- monoclinic Ag₇Cu₂ (C2/m, monoclinic), (100) face, film 17.3 angstroms in thickness: DFT (r2SCAN) work function φ 4.17 eV
- orthorhombic Ti₃Pt₂PdZn₂Al (Amm2, orthorhombic), (010) face, film 19.3 angstroms in thickness: DFT (PBEsol) work function φ 4.49 eV
- CoSeS (P3m1), sheet, 1 layer: DFT-LDA (remark: doubtful) work function φ 5.40 eV
- tetragonal CaPdMnGe₂ (I4̄m2, tetragonal), (100) face, film 6.2 angstroms in thickness: DFT (PBEsol) work function φ 3.91 eV
- VMnAl₂, slab cut parallel to the (110) plane, approx. thickness 12 Å, In instead of the outermost Al: DFT (r2SCAN) (remark: doubtful) work function φ 4.27 eV
- rhombohedral SrCu₃ (R3̄m, rhombohedral), (112̄0) face, film 6.2 angstroms in thickness: TASK work function φ 3.05 eV
- PtSn2 (P21/c), (010) surface, 6.6 Å film: DFT (PBEsol) work function φ 4.22 eV
- Y4Al2O, (100) film, about 11 Å thick (on the ordered crystal's own axes), with Sc for the outermost Y: HSE12s (remark: doubtful: this k-mesh is coarse for a metal) work function φ 3.14 eV
- hexagonal PdSn (P6₃/mmc, hexagonal), (112̄0) face, film 8.1 angstroms in thickness: EV93 work function φ 3.83 eV
- monoclinic NiV₂S₄ (C2/m, monoclinic), (001) face, film 5.2 angstroms in thickness: vdW-DF2 work function φ 5.56 eV
- TeSe2, Cl substituting for Se in a sheet, 1 in 24: DFT (PBEsol) (remark: doubtful) work function φ 4.57 eV
- tetragonal ZrTiSi (I4/mmm, tetragonal), (001) face, film 22.0 angstroms in thickness: DFT (r2SCAN) work function φ 3.25 eV
- NbMo₂Se₄Te₂, neutral Mo-site vacancy (next to 6 Se) in a sheet, supercell of 27 atoms: DFT (PBEsol) work function φ 4.86 eV
- tetragonal MgTiIrPt (I4̄m2, tetragonal), (100) face, film 4.1 angstroms in thickness: rMS-RPBEl (remark: doubtful) work function φ 4.08 eV
- tetragonal NdRu₂Ge₂ (I4/mmm, tetragonal), (100) face, film 8.4 angstroms in thickness: TASK work function φ 3.83 eV
- tetragonal MoCr₃Rh₄ (I4/mmm, tetragonal), (100) face, film 9.3 angstroms in thickness: DFT (r2SCAN) (remark: not the ground state; doubtful) work function φ 4.57 eV
- orthorhombic Ru₃Co₂Cu (Amm2, orthorhombic), (010) face, film 7.9 angstroms in thickness: DFT (r2SCAN) (remark: doubtful) work function φ 4.37 eV
- rhombohedral Mg₂Pd₄AuBi (R3̄m, rhombohedral), (112̄0) face, film 4.5 angstroms in thickness: AM05 work function φ 3.97 eV
- tetragonal Sc₅Ru₄In (P4/mmm, tetragonal), (101) face, film 12.6 angstroms in thickness: hybrid DFT (HSE06) work function φ 3.62 eV
- hexagonal Ni₂SnTe₂ (P6₃/mmc, hexagonal), atomically thin sheet, 3 monolayers: r2SCAN+D3(BJ) work function φ 5.02 eV
- monoclinic Ti₃GaC (C2/m, monoclinic), (110) face, film 11.8 angstroms in thickness: DFT-LDA work function φ 2.91 eV
- Ag2In2Sn (P4/mbm), (101) surface, 7.6 Å film: MVS work function φ 4.15 eV
- hexagonal Hf₄InGaN₂ (P6̄m2, hexagonal), (112̄0) face, film 6.4 angstroms in thickness: HISS (remark: doubtful) work function φ 3.38 eV
- tetragonal Ta₈Sn (I4/mmm, tetragonal), (100) face, film 4.9 angstroms in thickness: r2SCAN+SOC work function φ 3.64 eV